First-principles data

N on O's site in amorphous In-Ga oxide (In:Ga = 1:5), mean over 8 sites with 3 Ga around the replaced O / HSE06 (remark: a learned potential made the glass; not checked against measurements, and a related check on crystals missed; a single hole may be bound too weakly) / (+/0) defect level below the bottom of the conduction band: 1.16 eV / (0/-) defect level below the bottom of the conduction band: 1.03 eV / (+/0) defect level above the top of the valence band: 2.02 eV / (0/-) defect level above the top of the valence band: 2.15 eV